Computed values

- aminated m-HfO<sub>2</sub>(001) (3.8 μ-NH<sub>2</sub> and 3.8 μ-OH per nm²), reaction Mo(CO)6 → Mo(CO)5* + CO, 1.06 nm² supercell, gas pressure 10 Pa: transition-state theory on optB88-vdW//r²SCAN+rVV10 (remark: r2SCAN+rVV10 missed its lab check on sticking probabilities; the slab has a lower form) log10(r<sub>net</sub> / s⁻¹) per site at 150 °C, competing reactions neglected -8.4, log10(r<sub>net</sub> / s⁻¹) per site at 250 °C, competing reactions neglected -6.8, log10(r<sub>net</sub> / s⁻¹) per site at 350 °C, competing reactions neglected -5.7, log10(r<sub>net</sub> / s⁻¹) per site at 450 °C, competing reactions neglected -4.9
- bare TiN(100), H2 adsorbed on a full inhibitor layer of octylphosphonic acid (bound by OctPO3H2 → PC8H18O3* + ½ H2; 5.0 per nm²), 1.78 nm² cell: RPBE//r²SCAN+rVV10 (remark: r2SCAN+rVV10 missed its lab check on layers' densities and losses) molecular adsorption energy (negative if bound) 0.43 eV